{"compound": "Cu₃Ni(100) slab", "space_group": "I4/mmm", "system": "8.9 Å film", "method": "r2SCAN+rVV10", "work function φ [eV]": 4.79}
{"compound": "AgAuZr₂(110) slab", "space_group": "P4/mmm", "system": "6.5 Å film", "method": "r2SCAN+SOC", "work function φ [eV]": 3.75}
{"compound": "Co₂TiSc(110) slab", "space_group": "P4/mmm", "system": "8.4 Å film", "method": "rMS-RPBEl", "remark": "doubtful", "work function φ [eV]": 3.91}
{"compound": "Al₂Ni₂PtRu(110) slab", "space_group": "P4mm", "system": "9.9 Å film", "method": "PBEsol", "work function φ [eV]": 4.96}
{"compound": "WUC₂(001) slab", "space_group": "Pnma", "system": "16.5 Å film", "method": "r²SCAN", "work function φ [eV]": 4.88}
{"compound": "Zn₃Sr(100) slab", "space_group": "Pmmn", "system": "6.4 Å film", "method": "r2SCAN+SOC", "work function φ [eV]": 2.03}
{"compound": "GeSi₃C(112̄0) slab", "space_group": "R3̄m", "system": "5.4 Å film", "method": "r²SCAN", "work function φ [eV]": 4.75}
{"compound": "Sn₄NiPd(010) slab", "space_group": "P2₁/c", "system": "3.5 Å film", "method": "r2SCAN+rVV10", "work function φ [eV]": 4.37}
{"compound": "BiSn₂Au₆(001) slab", "space_group": "C2/c", "system": "7.0 Å film", "method": "PBEsol", "work function φ [eV]": 4.34}
{"compound": "Ni₂Se₃(101̄1) slab", "space_group": "R3̄c", "system": "7.5 Å film", "method": "r2SCAN+rVV10", "work function φ [eV]": 5.41}
{"compound": "BiSnSe₃(010) slab", "space_group": "P2₁/m", "system": "6.0 Å film", "method": "WC", "work function φ [eV]": 4.69}
{"compound": "InAu₄Pd(100) slab", "space_group": "C2/m", "system": "17.4 Å film", "method": "MVS", "work function φ [eV]": 4.62}
{"compound": "L12 SnPt₃(311) slab", "system": "4.8 Å film", "method": "LDA", "work function φ [eV]": 5.24}
{"compound": "CuTi₅(100) slab", "space_group": "Cmmm", "system": "8.0 Å film", "method": "HSE06", "work function φ [eV]": 3.76}
{"compound": "Ni₂Pt₃Co(010) slab", "space_group": "Cmmm", "system": "17.0 Å film", "method": "PBEsol", "work function φ [eV]": 5.38}
{"compound": "Al₂Ru₃TaTi₄(110) slab", "space_group": "P4mm", "system": "6.4 Å film", "method": "r²SCAN", "work function φ [eV]": 4.51}
{"compound": "ZrNiAuAl", "system": "(10-10) film, about 11 Å thick, with Pd for the outermost Au", "method": "OFR2", "work function φ [eV]": 3.68}
{"compound": "Mo₄C₃(112̄0) slab", "space_group": "R3m", "system": "4.5 Å film", "method": "r2SCAN+SOC", "work function φ [eV]": 4.18}
{"compound": "VNb₂ZrN₄(100) slab", "space_group": "Imm2", "system": "4.5 Å film", "method": "HSE06", "work function φ [eV]": 3.83}
{"compound": "Y₅TeSe₅(010) slab", "space_group": "C2/m", "system": "8.6 Å film", "method": "TM", "work function φ [eV]": 2.95}
{"compound": "InZn₂Mg₃", "system": "film, in (110) orientation,, about 9 Å thick (on the ordered crystal's own axes)", "method": "HSE06", "work function φ [eV]": 3.76}
{"compound": "InTi₄", "system": "film, in (010) orientation,, about 8 Å thick ({001} on the underlying tetragonal axes), with Tl for the outermost In", "method": "WC", "work function φ [eV]": 3.46}
{"compound": "Cu₄Pt(001) slab", "space_group": "I4/m", "system": "5.5 Å film", "method": "r2SCAN+SOC", "remark": "doubtful: the k-mesh, or the interpolation on it, may be too coarse", "work function φ [eV]": 4.91}
{"compound": "ZnAu₄(0001) slab", "space_group": "R3̄m", "system": "11.4 Å film", "method": "r²SCAN", "remark": "doubtful", "work function φ [eV]": 5.14}